At the rev-vdW-DF2 level, monoclinic Ta2PdSe6 (C2/m) shows a mean spacing of the layers of 6.201 Å.
At the PBE+D3(BJ) level, monoclinic FeVS2Te2 (Cm) shows a mean spacing of the layers of 5.997 Å.
According to PBE+D3(BJ), monoclinic WMo2S6 (Cm) has a mean spacing of the layers of 6.009 Å.
At the rev-vdW-DF2 level, Bi2SbGaTe6 (Cm) shows a mean spacing of the layers of 10.11 Å.
At the PBE+D3(BJ) level, a sheet of CuSnO2 (P4mm) (3 layers) (remark: doubtful) shows a mean spacing of the layers of 4.324 Å.
According to PBE+D3(BJ), HfSnSe2Te2 (Pm) has a mean spacing of the layers of 6.452 Å.
At the PBE+D3(BJ) level, monoclinic InSb3Te6 (Pm) shows a mean spacing of the layers of 9.891 Å.
At the PBE+D3(BJ) level, TaSnS2Se2 (P2/m) shows a mean spacing of the layers of 5.787 Å.
According to PBE+D3(BJ), monoclinic TaMoAs2I2 (Cm) has a mean spacing of the layers of 6.351 Å.
At the PBE+D3(BJ) level, monoclinic Sn2ZnO3 (P21/m) shows a mean spacing of the layers of 4.574 Å.
According to PBE+D3(BJ), monoclinic WSSe (Cm) has a mean spacing of the layers of 6.244 Å.
At the r2SCAN+D3(BJ) level, monoclinic Sb4Se3Te3 (Cm) shows a mean spacing of the layers of 10.03 Å.